First-principles data

According to PBEsol on rescaled r2SCAN geometries, phosphorus trapped by the rhodium vacancy in Al1 Rh1 (Pm-3m) (P coordinated by 8 Al and 6 Rh, vacancy formation energy included, P from PH₃ releasing H₂, removed Rh referenced to elemental Rh) (remark: not checked against measurements) has an energy of solution ΔE_sol (ZPE not included) of 3.22 eV and a ΔE_sol (with r2SCAN ZPE correction) of 3.02 eV.
At the r2SCAN+rVV10 on r2SCAN geometries level, silver interstitial in amorphous HfO₂ (q = -1 e, Fermi level in mid-gap, arithmetic mean over the global-minimum sites of the cells) (remark: not checked against measurements; a learned potential made the glass; an electronic state is unsure; the glass settled further in some cells) shows an incorporation energy with respect to bulk Ag of 3.00 eV and a solution energy (atomic Ag reference) of -0.17 eV.
According to DFT-r2SCAN, an extra Na atom in amorphous NbN (relaxed from the largest voids, mean over sites) (remark: not checked against measurements; a learned potential made the glass; an estimate, as the glass settled further at some sites; the glass settled further at some sites) has an incorporation energy with respect to bulk Na of 0.99 eV.
According to DFT-r2SCAN, Co-site Os (Os_{Co}) in Co1 Si2 (Fm-3m) (chemical potentials bounded by the elemental phases or spontaneous vacancy formation, competing compounds not considered) (remark: not checked against measurements) has a heat of solution of bulk osmium at the Co-rich limit of 1.18 eV and a heat of solution of bulk osmium at the Si-rich limit of -0.05 eV.
At the RPBE on r2SCAN geometries level, Ru-site In (In_{Ru}) in Ru1 Si1 (Pm-3m) (remark: not checked against measurements; may not be converged with the cell's size) shows a defect formation energy of dissolved In, chemical potentials fixed by bulk In and bulk Ru of 5.21 eV.
At the rev-vdW-DF2 on r2SCAN+rVV10 geometries level, one N2 molecule in Y₂O₃ with an amorphous structure (most favorable site in one cell, center to nearest glass atom 2.06 Å before insertion, shortest contact after insertion 2.49 Å for N–O) (remark: not checked against measurements; a learned potential made the glass; bonds of the glass change) shows a ΔE_sol (free gas → dissolved state, negative if exothermic) of 1.07 eV.
At the DFT-r2SCAN level, sulfur trapped by the molybdenum vacancy in Mo1 N1 (Pnma) (S in V_Mo (5 Mo, 4 N nearby), displaced host N, solution energy with vacancy formation, μ_S from S₂(g), μ_Mo = elemental Mo) (remark: not checked against measurements; the defect's cell may have distorted, which slightly raises its energy) shows an energy of solution ΔE_sol (ZPE not included) of 2.99 eV and a solution energy E_sol including zero-point energy of 3.04 eV.
According to DFT-r2SCAN, Ta-site Rh (Rh_{Ta}) in N1 Ta1 (P-6m2) (remark: not checked against measurements) has a defect formation energy of dissolved Rh, chemical potentials fixed by bulk Rh and bulk Ta of 3.77 eV.